Calculated properties

HISS gives the Ni(Si) defect in 4H-carborundum (Si(h) site, total magnetization 3 μ_B (q = -1) and 2 μ_B (q = -2)) (remark: such values missed their lab check) an emission linewidth at 0 K for electron capture by the -1 charge state of 0.40 eV and an emission linewidth at 0 K for hole capture by the -2 charge state of 0.39 eV.
scalar-relativistic r²SCAN predicts that an isolated pair of neutral Kr and Xe atoms (lowest electronic state found, positive if the Xe end is positive) has a μ(R = 0.7 Å) of -1.26 D, a μ(R = 0.8 Å) of -0.73 D, a μ(R = 0.9 Å) of -0.48 D, a μ(R = 1 Å) of -0.55 D, a μ(R = 1.1 Å) of -0.68 D and a μ(R = 1.2 Å) of 0.49 D.
HSE06 hybrid DFT predicts that the Mg(Si)–V(O) complex in alpha-quartz silicon dioxide (ground-state structure at each charge state q) (remark: the supercell may bias an open shell's anisotropy; its two charges lie on unlike sites or axes; not checked against measurements) has a (0/-1) charge transition level above the VBM at -1.5% hydrostatic volume change of 4.912 eV, a defect level E(0/-1) − Ev, (001) biaxial strain of -2% of 5.007 eV and a (0/-1) charge transition level above the VBM at -1% strain under uniaxial stress along [100], most favorable defect orientation of 4.880 eV.
r²SCAN+rVV10 predicts that a shorted capacitor of tetragonal (P4mm) BaTiO3 (001) between Ir(001) electrodes (17 cation planes thick, ending in BaO, fcc Ir strained to fit the film, abrupt single-domain model, planes counted from the interface that the polarization points away from) (remark: not checked against measurements) has a LDOS at EF (cation plane 1) of 0.036 per eV per cation, a LDOS at EF (cation plane 2) of 0.086 per eV per cation, a LDOS at EF (cation plane 3) of 0.0010 per eV per cation, a LDOS at EF (cation plane 4) of 0.036 per eV per cation, a LDOS at EF (cation plane 5) of 0.00025 per eV per cation and a LDOS at EF (cation plane 6) of 0.0022 per eV per cation.
r²SCAN+rVV10 gives Mg:HfO2 in the antipolar Pbca phase, 3.12 cation% Mg, with compensating V_O on 1.56% of O sites (in-plane cell vectors of the polar phase's (001) plane scaled by +1% biaxial strain, own orientation of lowest energy, one special quasi-random Hf31MgO63 cell) (remark: not checked against measurements) a ΔE vs. polar Pca21 film of -20.5 meV per formula unit.
r²SCAN ΔSCF on r²SCAN+rVV10 geometries gives a surface Si atom (bonded to H, 4 Ni and Si; 0.1 Å above the adsorbate-free surface's top heavy atom) beside reacted trisilylamine (split into H7NSi3 (on Ni and Si), H (on Si) and H (on Ni)) on bare NiSi(010), in the setting Pnma, whose b is the shortest axis (coverage 0.89 per nm²) (remark: its lab check passed, but had no case like this; the thin slab distorts; the surface is metastable, as it has a lower form; other products may be lower) a Si 2p3/2 core-electron binding energy (CEBE) from EF on a scale anchored to one measured line of 99.21 eV, a Si 2p3/2 relative binding energy (substrate line set to zero) of -0.36 eV, a Si 2p3/2 BE shift from the substrate line (initial-state part only) of -0.46 eV and a final-state contribution to the Si 2p3/2 core-level shift relative to the substrate peak of 0.10 eV.
LAK on r²SCAN geometries predicts that an In atom (with a share of the trapped electrons; neighbours O at 2.19, 2.33, 2.37 and 2.40 Å; nearest metal Zn at 2.68 Å; 2.04 Å from the defect) at an O vacancy holding one H (charge -1; as H on metal; the missing O was bonded to 1 In, 1 Ga and 2 Zn; nearest metals Ga at 2.0 Å, In at 2.1 Å, Zn at 2.3 Å, Zn at 2.4 Å and In at 3.6 Å) in amorphous InGaZnO4 (a-InGaZnO4) (remark: such values missed their lab check, which had only other elements; a learned potential made the glass; it may ionize in a larger cell; metals trap two of the electrons, and in HSE06 such forms are almost never as stable as charge +1) has a ¹¹⁵In quadrupolar coupling constant C_Q of -331 MHz and an asymmetry parameter of the nuclear quadrupole interaction of 0.13.
r2SCAN meta-GGA gives NiAl [Pm-3m] (in shear on (123) along [-1-11], other stresses relaxed) a shear stress (true) at 1.4% applied shear strain of 0.73 GPa, a shear stress (true) at 3.5% applied shear strain of 1.66 GPa, a shear stress (true) at 7% applied shear strain of 3.03 GPa, a shear stress (true) at 10.5% applied shear strain of 4.21 GPa, a shear stress (true) at 14% applied shear strain of 5.02 GPa and a shear stress (true) at 17.5% applied shear strain of 5.74 GPa.